crystal & space group & system & theory & remark & result \\
\hline
NiCr3N & P-4m2, #115 & with the lattice vectors of Cr3PtN & DFT-PBEsol & - & mean distance to the nearest neighbour 2.047 Å; mean distance from the Ni site to its 12 nearest neighbours 2.695 Å \\
VNbTi2O8F2 & Cm, #8 & - & PET-OMAD-S (machine-learned potential) & without LO-TO splitting & highest zone-center phonon 989 cm⁻¹ \\
Zr3As & I-4, #82 & - & PET-OMat-S (machine-learned potential) & - & formation energy -0.72 eV per atom \\
dicobalt carbide (Co2C) & Pnnm, #58 & -2.25% uniaxial deformation along [100] & DFT-PBEsol & - & energy relative to the unstrained cell 3.076 meV/atom; uniaxial stress, positive in tension -4.904 GPa \\
CuZr2As2 & P6_3/mmc, #194 & - & DFT-r2SCAN & - & volume 18.0 Å³ per atom \\
Rb2TeBr2Cl2I2 & C2/m, #12 & -4.5% uniaxial deformation along [010] & DFT-r2SCAN & - & hole mass (harmonic mean over directions) 1.245 m_e; energy relative to the unstrained cell 2.667 meV/atom; uniaxial stress, positive in tension -0.436 GPa \\
Pt7Co & Fm-3m, #225 & +1% (001) biaxial strain & DFT-HSE06 & doubtful & density of states within about 0.2 eV of the Fermi level 0.513 states/eV per atom; energy relative to the unstrained cell 2.548 meV/atom; mean in-plane stress, positive in tension 2.670 GPa \\
MgPbSnSe3 & P3m1 & on the lattice of MgPbSnS3 & DFT-HSE06 & - & theoretical band gap 0.00 eV \\
ZnCd4Se5 & I-4, #82 & - & DFT-HSE06 & - & volume 27.7 Å³ per atom \\
ZnCdCa2Se4 & I-42m, #121 & - & PET-OMat-S (machine-learned potential) & - & lowest optical phonon at the zone centre (negative if imaginary) 52.78 cm⁻¹ \\
PbBa2Te3 & P-3m1, #164 & - & mBEEF & - & electron effective mass 0.33 electron masses \\
LuY4Sb5 & I4/m, #87 & - & MACE-MPA-0 (machine-learned potential) & - & bulk modulus 59 GPa \\